r²SCAN predicts that rhenium at the vanadium position (Re_V) in B-vanadia (1 in 8) (remark: doubtful) has a lattice constant b of 4.699 angstrom and an average distance from the dopant site to its 3 nearest neighbors of 1.776 angstrom.
GGA-PBEsol gives K substituting for Ba in BaCO3 (Ama2) (25% K) a lattice constant b of 7.457 angstrom, a unit cell dimension c of 4.712 angstrom, an average distance from the dopant site to its 6 nearest neighbors of 2.902 angstrom and a ΔV_atom/V_atom of 1.372 %.